DFT results

BEEF-vdW predicts that Hf_Zr in Zr2V3Ru [P63/mmc] (1 in every 12 substituted) has a density of states within about 0.4 eV of the Fermi level of 1.067 states/eV per atom. GGA-PBEsol gives CaMgSc2Zn4 [R-3m] a density of states within about 0.4 eV of the Fermi level of 0.547 states/eV per atom. GGA-PBEsol gives HfWZn4 [F-43m] (remark: doubtful: the average over energy may be far from the value at the Fermi level itself, and can even change the other way) a density of states within about 0.4 eV of the Fermi level of 0.632 states/eV per atom. DFT-LDA predicts that neutral v_Nb in Nb2NiSi2 [Immm] (calculated in a cell of 35 atoms) has a density of states within about 0.4 eV of the Fermi level of 0.440 states/eV per atom.